Simulation summary

Task: estimate the PBEsol ΔSCF on r²SCAN+rVV10 geometries result for a surface In atom (bonded to 5 O, and to O of the adsorbate; 1.4 Å below the adsorbate-free surface's top heavy atom; one of 2 alike) beside the adsorbed product of the step OH* + EtOH → OEt* + H2O on hydroxylated bixbyite In₂O₃(111) substrate with 3.4 × 10¹⁴ bridging OH groups/cm² (coverage 0.56 per nm²) (remark: its calibration, in a metal, may not carry over; the product may have lower forms).
Answer: In 3d5/2 core ionization energy (relative to the vacuum level of the surface with no adsorbate, calibrated using one experimental peak) 448.35 eV